Calculated properties

LAK on r2SCAN geometries run on melt-quenched amorphous InGaZnO₄ (quench rate 270 K/ps), In atom (neighbours O at 2.12, 2.14, 2.16, 2.19, 2.27 and 2.34 Å; nearest metal Zn at 2.89 Å; 4.63 Å from the defect) at an O vacancy holding one H (charge 0; as H on metal; the missing O was bonded to 1 In, 1 Ga and 1 Zn; nearest metals Zn at 1.7 Å, In at 2.1 Å, Ga at 2.5 Å, Zn at 3.2 Å and Zn at 3.5 Å) (remark: a learned potential made the glass; this form is never the stable one in HSE06) finished: local s spin magnetization inside the PAW sphere = 0.002 electrons, p-orbital spin population in the atom's PAW sphere = 0.000 electrons, d spin density integrated over the atom's PAW sphere = 0.000 electrons